DFT results

HISS gives (V_N + O) near the interface of GaN(0001) with overlying Al$_2$O$_3$ (at a depth of 6.2 Å in GaN, measured from interface 2 between its N face (000-1) and Al$_2$O$_3$) (remark: one site in one model; not checked against measurements) a binding energy (positive if bound) relative to a free O atom (charge +1 before and after) of 8.16 eV, a binding energy (positive if bound) relative to a free O atom (Fermi level at the VBM of GaN) of 6.59 eV, a binding energy (positive if bound) relative to a free O atom (Fermi level at mid-gap of GaN) of 8.16 eV and a binding energy (positive if bound) relative to a free O atom (Fermi level at the CBM of GaN) of 7.18 eV.

r2SCAN predicts that a missing N atom with added O near the SiO$_2$/Si$_3$N$_4$ interface (a-Si$_3$N$_4$ side of interface 1, d = 1.8 Å) (remark: one site in one model; the defect moves or rebonds away from this site; not checked against measurements) has a binding energy (positive if bound) relative to a free O atom (charge +1 before and after) of 7.98 eV, a binding energy (positive if bound) relative to a free O atom (charge 0 before and after) of 7.92 eV and a binding energy (positive if bound) relative to a free O atom (Fermi level at the VBM of amorphous Si3N4) of 7.98 eV.

r2SCAN gives •Si(Si)_3 with added O near the interface between nitrided SiO$_2$ and Si(001) (at a depth of 1.4 Å in the Si from interface 1) (remark: one site in one model; the site was built around H, so may be tight; a lower structure may be missing; the passivant also bonds to other atoms; the defect moves or rebonds away from this site; not checked against measurements) a binding energy (positive if bound) relative to a free O atom (charge 0 before and after) of 4.92 eV.

r2SCAN predicts that a dangling bond on a Ga atom bonded to three N, with O added, near the interface of Si$_3$N$_4$ on the polar orientations of Al$_{0.25}$Ga$_{0.75}$N (0.6 Å inside Al$_{0.25}$Ga$_{0.75}$N from interface 1, where its (0001) metal face meets Si$_3$N$_4$) (remark: one site in one model; the site was built around H, so may be tight; a lower structure may be missing; the passivant also bonds to other atoms; not checked against measurements) has a binding energy (positive if bound) relative to a free O atom (Fermi level at the VBM of Al0.25Ga0.75N) of 3.34 eV and a binding energy (positive if bound) relative to a free O atom (Fermi level at mid-gap of Al0.25Ga0.75N) of 6.24 eV.

HISS predicts that (V_N + O) near the interface of GaN(0001) with overlying HfO$_2$ (at a depth of 1.5 Å in GaN, measured from interface 1 between its Ga face (0001) and HfO$_2$) (remark: one site in one model; the defect moves or rebonds away from this site; includes a wider rearrangement of the stack; its depth differs with its charge; not checked against measurements) has a binding energy (positive if bound) relative to a free O atom (Fermi level at the CBM of GaN) of 7.04 eV.